Computed values

| Compound | Symmetry | Theory | Result | measured |
|---|---|---|---|---|
| tetragonal germanium dioxide | - | hybrid DFT (HSE06) | calculated bandgap 3.74 eV | band gap = 4.68 eV (rutile) |
| KSc2F7 | Cmmm | r2SCAN+rVV10, harmonic | lowest Γ-point optical phonon frequency (r2SCAN, negative if imaginary) 86 cm-1; r2SCAN maximum zone-center phonon frequency without the nonanalytic correction 555 cm-1; DFT (r2SCAN) frequency of the lowest-lying period-doubling lattice mode (imaginary taken as negative) -54 cm-1; softest unstable phonon frequency calculated with the r2SCAN functional (negative, or 0 if there is none) -54 cm-1; r²SCAN maximum phonon frequency ω_max 663 cm-1 | - |
| kesterite copper zinc germanium sulfide | - | AMSET (on r2SCAN's bands) | μ_n in the cell 569.2 cm² V⁻¹ s⁻¹; hole mobility (μ_h) of the cell's absorber 61.8 cm² V⁻¹ s⁻¹ | - |
| Rb2CrF5 | Pnma | r2SCAN+rVV10 | largest local moment 2.35 Bohr magnetons; saturation magnetic polarisation J_s 0.00 T; FM stabilisation energy against the most favourable competing order -11 meV per magnetic atom | - |
| CuPt-ordered GaAlAs2 | - | AFQMC on cohesion (against r2SCAN) | auxiliary-field quantum Monte Carlo correction to the cohesive energy 0.07 eV per atom | - |
| orthorhombic strontium zirconate | Pnma | G0W0@r2SCAN (with r2SCAN's spin-orbit coupling added) | calculated smallest direct gap from G0W0 with spin-orbit coupling 5.92 eV; calculated direct QP gap minus fundamental QP gap (G_0W_0, SOC included) 0.03 eV | - |
| NaLaRuH6 | F-43m | the RPA on a reaction (on r2SCAN's orbitals) | reaction energy for H2 release in the random phase approximation 1.26 eV per molecule | - |
| Li2VF5 (lithium vanadium fluoride) | C2/c | hybrid DFT (HSE06) | calculated bandgap 3.75 eV | - |